DFT results

(001)-oriented orthorhombic Cu2NiO3 surface [No. 59] by r2SCAN+U → surface energy per unit area 0.84 J/m²
monoclinic Fe8Ga2Sn [No. 12] by r2SCAN → modulus of rigidity 56 GPa, E-modulus 149 GPa